r2SCAN+rVV10 gives a single Nb adatom on suspended graphene containing a H-passivated divacancy, one H on each of its 4 edge atoms (at the transition state for passing through) a distance from the sheet's mid-plane of 0.05 Å, a Bader charge of Nb of 1.84 e, a Hirshfeld moment of Nb of 0.12 μB, a net spin moment of 1 μB, a shortest Nb-H distance of 1.75 Å and a shortest Nb-C distance of 1.98 Å.
r2SCAN with semicore states predicts that an O atom (bonded to 3 Ga and 1 Zn at 1.91 to 2.34 Å) in amorphous multicomponent oxide with In, Ga and Zn cations in a mole ratio of 1:3:6 (defect-free, quenched sample 1) (remark: such values missed their lab check; a learned potential made the glass) has a quadrupole coupling C_Q of ¹⁷O of -2.46 MHz.
RPBE gives a 6-atom Rh cluster on TiN(111), with a full layer of O in the places of the next N, and H on one O in three (lowest form found, unreacted with the surface) (remark: the same calculation in r2SCAN+rVV10 missed its lab check; a larger cell may hold a lower, longer shape; rests on an intact structure that is metastable against reacting with the surface; the program warned about an electronic state; an idealized termination) a binding energy per atom against isolated adatoms (positive if bound) of 1.81 eV, an energy to detach one atom as an isolated adatom of 2.11 eV, an energy per atom relative to the bulk metal of 2.07 eV, a binding energy per atom against free atoms (positive if bound) of 2.91 eV, an energy to split into adsorbed clusters of 4 and 2 atoms of 4.19 eV and an energy to split into adsorbed clusters of 3 and 3 atoms of 3.87 eV.
optB88-vdW//rev-vdW-DF2 gives the reaction MoO(OH)Br2* → MoO2Br2* + H* on Mo(110) (remark: the same calculation in rev-vdW-DF2 missed its lab check) an activation barrier from the adsorbed reactant of 0.55 eV.
rev-vdW-DF2 predicts that CH3CH adsorbed on Si-terminated TaSi2(10-12) (remark: this method missed its lab check) has a formation energy (against CH4(g) and H2(g)) of 1.19 eV.
HSE06 (partly with r2SCAN force constants) + T-matrix and Boltzmann transport predicts that Nb on C's site in 4H-SiC (P63mc) (4H polytype, quasi-cubic (k) C site, charge +2, 1 unpaired electron, Nb relaxed off the site, no free-carrier scattering, 1e20 defects/cm³) (remark: the same calculation in r2SCAN missed its lab check on dopants that give free carriers; leaves out scattering by the defect's spin or reorientation; from a small supercell, whose images affect the defect strongly) has a mean phonon-defect scattering rate from the mass change alone (2 THz) of 0.72 ns⁻¹, a mean phonon-defect scattering rate from the mass change alone (3 THz) of 5.1 ns⁻¹, a mean phonon-defect scattering rate from the mass change alone (4 THz) of 28 ns⁻¹, a mean phonon-defect scattering rate from the mass change alone (6 THz) of 350 ns⁻¹, a mean phonon-defect scattering rate from the mass change alone (8 THz) of 95 ns⁻¹ and a mean phonon-defect scattering rate from the mass change alone (12 THz) of 70 ns⁻¹.
DFT (PBEsol) predicts that tungsten cluster (n = 6) on a bare theta-phase TaN(0001) substrate with an tantalum-terminated surface (lowest flat-lying form) has a shortest W-W distance within the cluster of 2.35 Å, a shortest distance to a surface Ta atom of 2.57 Å, a net Bader charge on the cluster of -1.94 e, a net Hirshfeld spin moment on the cluster of 0.0 μB and an adhesion energy against the free cluster frozen in this shape (positive if bound) of 23.74 eV.
RPBE ΔSCF on r2SCAN+rVV10 geometries gives a surface O atom (bonded to 3 Ru, and to Ti of the adsorbate; 0.4 Å above the adsorbate-free surface's top heavy atom; one of 2 alike) beside reacted TiCl4 (split into Cl3Ti (on O and Ru) and Cl (on Ru)) on (0001) face of ruthenium with 25% of its hcp hollows filled by oxygen in a 2×2 superstructure (coverage 0.99 per nm²) (remark: its lab check passed, but had no case like this; other products may be lower) a core-level O 1s binding energy (from the Fermi level, calibrated to one measured line) of 530.25 eV.
HSE06 ΔSCF on r2SCAN+rVV10 geometries gives a Cl atom (bonded to Si, and to Hf of the surface; one of 2 alike) of intact adsorbed SiCl4 on HfO<sub>2</sub>(-111) (monoclinic, clean surface) (coverage 0.76 per nm²) (remark: its lab check passed, but had no case like this; at best metastable, as a reacted form is lower) a core-level Cl 2p3/2 binding energy (from the vacuum level of the adsorbate-free surface, calibrated to one measured line) of 204.43 eV.
scalar-relativistic CCSD(T) predicts that a single gas-phase pair of neutral Sn and Hg atoms (lowest electronic state found, head-on collision, by centre-of-mass energy) (remark: not checked against measurements) has a distance of closest approach (at 1 eV) of 2.239 Å, a distance of closest approach (at 3 eV) of 2.062 Å, a distance of closest approach (at 10 eV) of 1.815 Å, a distance of closest approach (at 30 eV) of 1.565 Å, a distance of closest approach (at 100 eV) of 1.286 Å and a distance of closest approach (at 300 eV) of 1.028 Å.
ωB97M-V//ωB97X-D3(BJ) predicts that the gas-phase dissociation CF2=CFCH=CH2⁻ → CH2CCFCF2⁻ + H (parent molecule: 1,1,2-trifluoro-1,3-butadiene) (remark: not checked against measurements) has a dissociation energy at 0 K of 3.03 eV.
HSE06 on r2SCAN geometries gives a Zn atom (neighbours O at 1.97, 2.02, 2.04 and 2.09 Å; H at 1.74 Å; nearest metal In at 2.99 Å; 1.74 Å from the defect) at interstitial H (charge 0; as H on metal; nearest metals Zn at 1.7 Å, Zn at 2.3 Å, Zn at 2.9 Å, Ga at 3.1 Å and In at 3.4 Å) in amorphous InGaZnO4 of low density (5.24 g/cm³) (remark: a learned potential made the glass; the isotropic part lacks core polarization; this form is never the stable one in HSE06) an isotropic ⁶⁷Zn hyperfine coupling of 5.3 MHz, a principal ⁶⁷Zn hyperfine value (smallest in size) of -0.1 MHz, a principal ⁶⁷Zn hyperfine value (middle in size) of -10.0 MHz and a principal ⁶⁷Zn hyperfine value (largest in size) of 26.1 MHz.
r2SCAN+rVV10 gives an isolated Ru atom on Cu(111) precovered with 1/4 monolayer of O (remark: this method missed its lab check on metal adatoms; the added element's arrangement is assumed; one such structure, met by chance) an adsorption energy from the free atom, once it has entered or rearranged the surface of -5.083 eV.
HISS predicts that V_O near the a-Hf<sub>0.5</sub>Zr<sub>0.5</sub>O<sub>2</sub>/a-SiO<sub>2</sub> interface (0.3 Å into the amorphous Hf0.5Zr0.5O2 from interface 1, at a site bonded to 1 Si + 1 Zr) (remark: one site in one model; a metastable level in HSE06; a lower structure may be missing; the same calculation in HSE06 missed its lab check) has a transition level above valence band of amorphous Hf0.5Zr0.5O2 (+2/+1) of 4.61 eV.
binary-encounter-Bethe (BEB) theory on Hartree-Fock orbitals with an ωB97M-V threshold predicts that gaseous IrMe(CO)2 (name: dicarbonyl(methyl)iridium) (remark: not checked against measurements; Hartree-Fock's electronic state may differ from DFT's) has a peak total electron-impact ionization cross section of 14.0 Å² and an electron energy at the peak of the ionization cross section of 82 eV.
optB88-vdW on rev-vdW-DF2 geometries predicts that an ordered monolayer of the alkyne C6H10 (Si-H* + R-C≡CH → Si-CH=CHR*, R = butyl) on Si(111), with one H on each top Si atom (remark: not checked against measurements; a small difference, which magnifies errors) has a reaction energy per added molecule (on going from 3.13 to 3.91 per nm², negative if favourable) of -2.6 eV and a reaction energy per added molecule (on going from 3.91 to 5.21 per nm², negative if favourable) of -1.5 eV.
B2GP-PLYP-D3(BJ)//ωB97X-D3(BJ) predicts that gaseous Co(NH2) (name: amidocobalt) (remark: not checked against measurements) has a vertical ionization energy of 7.28 eV, an adiabatic ionization energy of 7.12 eV, a vertical electron affinity of 0.97 eV, an adiabatic electron affinity of 1.04 eV and an anion vertical detachment energy of 1.05 eV.
one-shot HSE06 on r2SCAN+rVV10 orbitals and geometries predicts that a freestanding (111)-oriented ZrO<sub>2</sub> thin film 3 cation layers thick, cut from the ferroelectric orthorhombic Pca2_1 phase (polar axis c, with 4 H2O taken up on each face per 46 Å² cell) (remark: not checked against measurements; includes the effect of the field from its faces' net charge) has an excess energy per surface area (mean of both faces, relative to the crystal and free H2O at 0 K) of -0.164 J/m² and an energy relative to the bulk monoclinic (P21/c) phase and free H2O at 0 K of -15.8 meV per cation.
B2GP-PLYP-D3(BJ)//ωB97X-D3(BJ) gives the gas-phase dissociation AsH(vinyl) → AsH + C2H3 (remark: not checked against measurements) a bond dissociation energy at 0 K of 2.98 eV.
r2SCAN with semicore states gives an In atom (bonded to 5 O at 2.08 to 2.17 Å) in amorphous In-Ga oxide (In:Ga = 3:1) (defect-free, quenched sample 4) (remark: such values missed their lab check, which had only other elements; a learned potential made the glass) a quadrupole coupling C_Q of ¹¹⁵In of 205 MHz.
r2SCAN+rVV10 predicts that lone In adatom on a suspended 1H-MoS<sub>2</sub> sheet, one layer thick, with a 21.8° tilt boundary of pentagons and heptagons with S-S bonds (where it lands) (remark: the spin state depends on the k-mesh) has a Hirshfeld moment of In of 0.01 μB and a net spin moment of 3 μB.
ωB97X-D3(BJ) predicts that gaseous WOCl4(AsH3)⁺ (doublet, in loosely held pieces, cation of: (arsine)tetrachlorooxotungsten) (remark: DFT may falsely share the charge between the ion's pieces) has a W-O distance of 1.655 Å, a shortest W-Cl distance of 2.220 Å and a W-As distance of 4.140 Å.
r2SCAN-D4/SMD//B3LYP-D4 predicts that the aqueous oxidation of the Si-Si bond of SiH2-Si on an edge of a ten-atom cage cut from silicon and capped with H, as on a (100) face (a cluster model of silicon) by peracetic acid (3 further explicit waters, etchant at 1 mol/L, one-step oxidation) (remark: this method missed its lab check) has a Gibbs energy of the reactant complex relative to the separated reactants (25 °C) of 25.7 kJ/mol, a Gibbs energy of the transition state relative to the separated reactants (2 Si-O bonds form, Si-Si breaks, O-O breaks and H transfer, 25 °C) of 76.6 kJ/mol and a Gibbs energy of the product complex relative to the separated reactants (25 °C) of -427.0 kJ/mol.
r2SCAN + T-matrix and Boltzmann transport predicts that chlorine on the oxygen site (ClO) in tetragonal GeO<sub>2</sub> (charge +1, no free-carrier scattering, 1e20 defects/cm³) (remark: this method missed its lab check on dopants that give free carriers; the defect's scattering is probably a little low; rough, as an atom is too loosely held to be harmonic) has a mean phonon-defect scattering rate (1.5 THz) of 7.1 ns⁻¹, a mean phonon-defect scattering rate (2 THz) of 170 ns⁻¹, a mean phonon-defect scattering rate (3 THz) of 7.7 ns⁻¹, a mean phonon-defect scattering rate (4 THz) of 15 ns⁻¹, a mean phonon-defect scattering rate (6 THz) of 56 ns⁻¹ and a mean phonon-defect scattering rate (8 THz) of 50 ns⁻¹.